Simulation summary

Calculations on the (01-12) surface of SrGe2 [P-3m1] with GGA-PBE yield a specific surface energy of 0.68 J m⁻².
With r²SCAN, we obtain for the (112̄1) surface of tantalum heminitride [P3̄1m, no. 162] a specific surface energy of 2.47 J m⁻².
Calculations on the (101̄3) surface of 1T-germanium(II) iodide with r2SCAN+D4 yield a specific surface energy of 0.17 J m⁻².
With r2SCAN+rVV10, we obtain for the (100) surface of Ni₂LaSi₂ [I4/mmm, no. 139] (spin polarisation off) a specific surface energy of 1.68 J m⁻².
With r2SCAN+rVV10, we obtain for the (101̄0) surface of Mg₂PbI₆ [P3̄m1, no. 164] a specific surface energy of 0.24 J m⁻².
With r2SCAN+rVV10, we obtain for the (101̄2) surface of SnAuY [P6₃mc, no. 186] a specific surface energy of 1.28 J m⁻².
Calculations on the (001) surface of AlRbSi [P4/nmm, no. 129] with r²SCAN yield a specific surface energy of 0.06 J m⁻².
Calculations on the (001) surface of NaCa2Cu2Si2 [Immm] with r²SCAN yield a specific surface energy of 0.56 J m⁻².
Calculations on the (001) surface of GaScCa [I4/mmm, no. 139] with GGA-PBE yield a specific surface energy of 0.43 J m⁻².
Calculations on the (001) surface of reidite-type hafnium(IV) silicate with r2SCAN+rVV10 yield a specific surface energy of 1.44 J m⁻².
Calculations on the (001) surface of NaNi2P2 [I4/mmm] (no spin) with GGA-PBE yield a specific surface energy of 0.69 J m⁻².
Calculations on the (101) surface of Mn2B [I4/mcm] (no spin) with GGA-PBE yield a specific surface energy of 3.57 J m⁻².
Calculations on the (110) surface of IrBa₂ [P4₂/mnm, no. 136] with GGA-PBE yield a specific surface energy of 0.33 J m⁻².
With r2SCAN+rVV10, we obtain for the (0001) surface of YTlTe₂ [P3̄m1, no. 164] a specific surface energy of 0.29 J m⁻².
With r2SCAN+rVV10, we obtain for the (112) surface of LaIrGe3 [I4mm] a specific surface energy of 1.31 J m⁻².
Calculations on the (001) surface of Co₂BaGe₂ [I4/mmm, no. 139] (spin polarisation off) with GGA-PBE yield a specific surface energy of 0.73 J m⁻².
Calculations on the (110) surface of Bi₂La [I4/mmm, no. 139] with r2SCAN+rVV10 yield a specific surface energy of 0.74 J m⁻².
With r²SCAN, we obtain for the (100) surface of yttrium monoaluminate [Imma, no. 74] a specific surface energy of 1.76 J m⁻².
With r²SCAN, we obtain for the (100) surface of Sc3CdO [Pm-3m] a specific surface energy of 1.40 J m⁻².
Calculations on the (103) surface of Zn₂Pt₂Cs [I4/mmm, no. 139] with r2SCAN+rVV10 yield a specific surface energy of 0.60 J m⁻².
Calculations on the (110) surface of InCe₃N [Pm3̄m, no. 221] with GGA-PBE yield a specific surface energy of 1.21 J m⁻².
With r2SCAN+rVV10, we obtain for the (010) surface of InBr [Cmcm] a specific surface energy of 0.20 J m⁻².
With r2SCAN+rVV10, we obtain for the (001) surface of CuY₂O₂Cl₃ [P2₁/m, no. 11] a specific surface energy of 0.18 J m⁻².
Calculations on the (011) surface of Rh₂Ba [Imma, no. 74] with r²SCAN yield a specific surface energy of 0.28 J m⁻².